| compound | symmetry | method | bulk modulus K [GPa] |
|---|---|---|---|
| orthorhombic AlMo5 | Cmmm, No. 65 | DFT (PBEsol) | 239 |
| rhombohedral CuInSn6 | R-3, No. 148 | DFT (PBEsol) | 51 |
| Sc5Co4Ge | P4/mmm | r2SCAN meta-GGA | 97 |
| cubic TiPtPb | F-43m, No. 216 | vdW-DF3-opt2 | 131 |
| MgAgZn2S4 | Ama2 | PET-OMat-S (machine-learned potential) | 61 |
| tetragonal AgIn3As2S2 | P-4m2, No. 115 | vdW-DF-C09 | 57 |
| hexagonal Hf3Zr3PdSb2 | P-62m, No. 189 | PET-OMat-S (machine-learned potential) | 118 |
| tetragonal Cs2CuCl3Br | I4mm, No. 107 | DFT (PBEsol) | 18 |